Computed values

Calculations on Tl2AgScCl6 (space group R-3, rhombohedral) with r²SCAN+rVV10 yield an ab-plane effective electron mass of 3.0 m_0 and an electron effective mass along the c axis of 3.3 m_0.